{"formula": "BaW2TeO9", "sg": "P21", "xc": "r²SCAN", "1D u_rms(Ba) at 0 K [angstrom]": 0.042, "1D u_rms(W) at 0 K [angstrom]": 0.030, "1D u_rms(Te) at 0 K [angstrom]": 0.034, "1D u_rms(O) at 0 K [angstrom]": 0.060}